According to r²SCAN, S substituting for N at an undissociated basal screw dislocation in aluminum nitride (P6$_{3}$mc) (Burgers vector 1/3⟨11-20⟩, line along ⟨11-20⟩, core structure: shuffle set, in the middle of a six-membered ring, one defect per 12.4 Å of line) (remark: not checked against measurements) has a +1/-1 charge-state transition energy at the dislocation core, referenced to the bulk valence band edge of 4.01 eV. According to r²SCAN, As_i at the undissociated 60° dislocation core in silicon (Fd$\bar{3}$m) (Burgers vector 1/2⟨110⟩, line along ⟨110⟩, glide plane (111), core structure: glide set, with a 5/7 ring and its core atoms paired along the line, one defect per 15.4 Å of line) (remark: not checked against measurements) has a (+3/0) transition level above the bulk valence band maximum for the defect in bulk material of 0.16 eV and a (0/-1) transition level above the bulk valence band maximum for the defect in bulk material of 0.51 eV.